Calculated properties

With OFR2, we obtain for fcc elemental lead a longitudinal velocity of sound of 2.39 km/s, a transverse sound velocity of 1.01 km/s and a θ_Debye of 108 K. Experimentally, Pb (Fm-3m) has a longitudinal speed of sound of 2160 m/s (rolled), a transverse speed of sound of 690 m/s, or 0.69 km/s (298 K, rolled) and a Debye temperature of 88 K (approximate value).